First-principles data

Compound  Symmetry  Method  Volume per atom [A^3/atom]
CaLa5  C2/m  r²SCAN  39
Sr2In3GaAs4  P3m1  r²SCAN  28
Y4HfN3Cl4  R-3m  r2SCAN+D4  19
La2YPo3  P-3m1  r²SCAN  35